Crystal; Space group; Case; Functional; Remark; Result
orthorhombic Sn2SiHfO8; Pmmm, no. 47; -; GGA-PBEsol; doubtful: the cell and its end members may not have kept one structure; energy of mixing ΔE_mix (reference states: Sn3HfO8 and Si3HfO8, both in space group Pmmm) 84.39 meV/atom
orthorhombic CuS; Cmcm; (001) surface, 13.7 Å film; GGA-PBEsol; -; theoretical energy gap 0.00 eV
cubic HgTe; F-43m, no. 216; point defect Bi_Te, with 12.5% bismuth; GGA-PBE; doubtful; "net μ_spin per cell 0.328 μ_B; largest atomic spin magnetic moment 0.060 μ_B"
cubic ZnS; -; neutral point defect Zn_i, S-rich case, periodic cell with 32 atoms; PET-OMat-S (machine-learned potential); -; E_f 5.27 eV
orthorhombic ordered Sn0.3125Ge0.6875; Pmm2, no. 25; neutral point defect V_Sn (site 2 of 3), Sn-rich case, periodic cell with 32 atoms; PET-OMat-S (machine-learned potential); -; E_f 1.97 eV
BiSbTe3; -; two-dimensional (2D) nanosheet; PW91; -; "theoretical largest spacing between adjacent energy levels near the Fermi level 0.865 eV; theoretical highest occupied to lowest unoccupied eigenvalue gap 0.865 eV"
monoclinic ordered GaP0.5As0.5; Pm, no. 6; point defect Si_As (site 1 of 3), site fraction 1/6; r²SCAN; -; "a 6.836 Å; unit cell dimension b 3.890 Å; c-axis length 9.656 Å; mean dopant–neighbour distance over the 4 closest atoms 2.391 Å; relative change in mean atomic volume -0.259 %"
trigonal GeSi3C3Sn; P3m1, no. 156; neutral point defect V_Si (site 1 of 3), calculated in a cell of 32 atoms; DFT-LDA; -; electronic density of states near the Fermi level (within about 0.4 eV) 0.170 states/eV per atom
hexagonal ordered Cs0.5Rb0.5NiCl3; P-6m2, no. 187; neutral point defect V_Cl (site 2 of 2), calculated in a cell of 30 atoms; GGA-PBE; -; "net μ_spin per cell 11 μ_B; largest atomic spin magnetic moment 1.483 μ_B"
(100)-oriented orthorhombic ordered Ga0.6Al0.4As surface; Imm2, no. 44; film 8.1 angstroms in thickness; HSE06@PBE; -; conduction band minimum below the vacuum level 3.76 eV
tetragonal Hf2CN; P4/mmm, no. 123; -; GGA-PBEsol; doubtful: it includes the strain energy of another functional's geometry; energy of mixing ΔE_mix (reference states: HfN and HfC, both in space group Fm-3m) -62.97 meV/atom
monoclinic ordered Hf0.5Ti0.5SeTe; P2/m, no. 10; -; r2SCAN+rVV10; -; electronic density of states near the Fermi level (within about 0.4 eV) 0.266 states/eV per atom
AlGa3N4; Cm; -; DFT-LDA; -; harmonic mean of the directional hole effective masses 0.523 m0
(100)-oriented monoclinic ScB2N3 surface; C2/m, no. 12; film 10.6 angstroms in thickness; DFT-LDA; doubtful: it includes the strain energy of another functional's geometry; surface energy per unit area 0.52 J m-2
tetragonal Mg2CdAs2 (magnesium cadmium arsenide); P-4m2, no. 115; -; GGA-PBE; -; "elastic stiffness c33 99.29 GPa; elastic stiffness c44 30.24 GPa"
GaAl4As5; Cm; (010) surface, 4.0 Å film; GGA-PBE; doubtful: it includes the strain energy of another functional's geometry; surface energy per unit area 0.55 J m-2